DFT results

Calculations on gaseous NiH(CH3)(CO)3 with ωB97X-D3(BJ) (remark: a species has a lower, rearranged form) yield a dipole moment of 0.01 D.
With r2SCAN+rVV10, we obtain for a neutral Sn atom on Si's site in H-covered Si(001)-2×1 (2.36 nm² cell) (remark: its k-points omit Γ, so the gap may be too wide) a calculated gap of the thin slab with its surface states (with Sn in the fourth atomic layer (between the dimer rows)) of 1.36 eV and a calculated gap of the thin slab with its surface states (with Sn in the fourth atomic layer (under a dimer row)) of 1.36 eV.
Calculations on F transfer from adsorbed Al(N(CH₃)₂)2F to the Al-terminated RuAl(100) surface to leave adsorbed Al(N(CH₃)₂)2 with rev-vdW-DF2 yield a Al-F distance in the transition state (breaking bond) of 3.49 Å, a magnitude of the transition state's imaginary frequency (rigid slab) of 94 cm-1, a net Bader charge on the adsorbate in the transition state of -0.88 e and a zero-point correction to the forward barrier of -0.04 eV.
Calculations on the carbon-silicon pair (C_Al–Si_Al) in alpha-Al₂O₃ in R-3c (charge 0, C3 symmetry, local vibrational mode: the only one) with HSE06 at r2SCAN's lattice (remark: its lab check passed, but had no case like this) yield a harmonic wavenumber of 1009 cm-1.